First-principles data

- Ba6 N1 Na2 P1 (space group P-3m1): DFT (PBEsol) mean atomic volume 45.9 A^3/atom
- Hf3 N1 Zr6 (space group Cmc2_1), substitutional C impurity at the N site (CN), substituted fraction x = 1/4: DFT (PBEsol) ΔE_sub 2.35 eV
- Co3 Ni1 (space group P6_3/mmc), (0001)-oriented surface, film 7.9 angstroms in thickness: DFT (PBEsol) N(E) within ~0.2 eV of EF 0.922 states/eV per atom, spin polarisation of the electronic states near the Fermi level -65.18 %, largest single-site spin moment (m_max) 1.754 μ_B
- Mg2HgZnS4 (space group I-42m), (100) surface, 5.7 Å film: HISS+SOC computed band-gap energy 3.43 eV